Calculated properties

formula & method & Hirshfeld stockholder charge on the first product's scandium atom [e] & d(H–H) of the new bond in the second product [Å] & order of the new H–H bond in the second reaction product from Mayer analysis \\
\hline
gas-phase abstraction Sc(N(CH₃)₂)3 + H → Sc(CH₃NCH₂)(N(CH₃)₂)2 + H₂ & ωB97X-D3(BJ) & 0.60 & 0.76 & 1.00 \\